Computed values

| compound | case | theory | remark | H(298 K) − ΣH(free reactants, 298 K) [kJ mol⁻¹] |
|---|---|---|---|---|
| intermediate of the gas-phase ligand exchange Pt(acac)2 + Si2H6 → PtH(acac) + CH3C(O)CHC(CH3)OSiH2SiH3 | singlet, whose only reacting bonds are the old Pt-O and the new Pt-H; acac: acetylacetonate | PBE0-D3(BJ)//ωB97X-D3(BJ) | not checked against measurements | -50.2 |
| reactant complex of the gas-phase reaction MoO2Br2 + cyclo[NHSiH2NHSiH2] → MoO(cyclo[NSiH2NHSiH2])(OH)Br2 | singlet; second reactant: a molecular model of a silazane ring of two Si; surface modeled: silicon nitride | r2SCAN-D4//ωB97X-D3(BJ) | not checked against measurements; a structure keeps a stray imaginary mode | -48.4 |
| reactant complex of the gas-phase oxidative addition Ir(C2H4)Cp + HCl → IrH(C2H4)CpCl | S = 0 | r2SCAN-D4//ωB97X-D3(BJ) | not checked against measurements | -48.8 |
| the reactant complex of the gas-phase abstraction Al(C2H5)3 + OH → Al(C2H4)(C2H5)2 + H2O | doublet | ωB97M-V//ωB97X-D3(BJ) | not checked against measurements | -256.7 |